Calculated properties

[MACE-MPA-0 (machine-learned potential)] Ni2 Pt1 Ru3 Si3 (#38): volume = 12.6 Å³/atom
[MACE-MPA-0 (machine-learned potential)] GeSiO4 (P21): volume = 15.9 Å³/atom
[r²SCAN] Br4 Cl4 Li6 V1 (#139): volume = 19.8 Å³/atom
[PET-MAD-S 1.6 (machine-learned potential)] ordered ThAs0.75P0.25 (#229): volume = 23.7 Å³/atom
[PET-OMAD-S+D3(BJ) (machine-learned potential)] Ga2SeS (P-3m1): volume = 21.5 Å³/atom
[PET-MAD-S 1.6 (machine-learned potential)] Al3 Nb1 Ti2 (#164): volume = 16.2 Å³/atom
[GGA-PBEsol] SrCa7 (P-6m2): volume = 42.1 Å³/atom
[GGA-PBEsol] Au1 Cu1 Sn2 (#164): volume = 20.3 Å³/atom